| Compound | Space group | Case | Method | Result |
|---|---|---|---|---|
| C9H13NO3S2 | Pmn21 | - | r²SCAN+rVV10 shifted to the HSE06 gap | refractive index n_a at 589 nm 1.78; refractive index along the b axis at 589 nm 1.71; refractive index at 589 nm for light polarized along c 1.85 |
| BiMgRbTe3 | P2_1/m | - | HSE06 | computed direct gap E_g^dir 2.21 eV; computed SOC-corrected band gap 1.19 eV; computed smallest same-k valence-to-conduction gap with SOC 1.29 eV |
| As3Ca2MnPd4 | P-4m2 | - | r2SCAN | E_form -0.77 eV per atom |
| BaRb2S7U2 | I4/mmm | - | r²SCAN+rVV10 | E_hull 0.0 meV/atom; energy of cohesion 4.90 eV per atom; D_calc 4.66 g/cm³; formation energy per atom including spin-orbit coupling -1.792 eV per atom |
| stannite CoCu2S4Si | - | - | HSE06 | computed E_g 1.97 eV |
| NiPt2Sc2Zn | Ibam | - | r2SCAN | Fermi-level DOS projected onto Sc 3d orbitals (per eV per Sc atom) 0.42; Fermi-level DOS projected onto Ni 3d orbitals (per eV per Ni atom) 0.35; Fermi-level DOS projected onto Pt 5d orbitals (per eV per Pt atom) 0.092; Fermi-level DOS projected onto Zn 3d orbitals (per eV per Zn atom) 0.006 |
| RuV2W | Fm-3m | - | r2SCAN | spectral reflectance R(λ) at 450 nm 63 %; spectral reflectance R(λ) at 550 nm 62 %; spectral reflectance R(λ) at 633 nm 61 %; spectral reflectance R(λ) at 650 nm 61 % |
| RbGdTe2 | R-3m | 155Gd Mössbauer spectrum | r²SCAN+rVV10 | Gd isomer shift relative to the SmPd3 source 0.54 mm/s; Gd quadrupole interaction eQV_zz 0.38 mm/s; principal component of the electric field gradient at the gadolinium site 0.86 ×10²¹ V/m²; (V_xx − V_yy)/V_zz at the Gd site 0.08 |
| Pr2S6TbTl3 | C2/m | - | r²SCAN+rVV10 | E_form -1.69 eV per atom |
| NiPdSi | P-62m | - | r2SCAN | mean atomic volume 12.4 Å^3/atom |
| Cs2O8P2Sn | P-3 | - | HSE06 | computed E_g 5.75 eV |
| CaO6RuSr2 | P2_1/c | - | r2SCAN | bulk resistivity times mean free path along the axis where the product is largest 88.0 ×10⁻¹⁶ Ω m²; transport spin polarisation 100 % |